Zr₃AuC (Cmcm) was studied in SG4, where its density of states within about 0.4 eV of the Fermi level equals 0.672 states/eV per atom.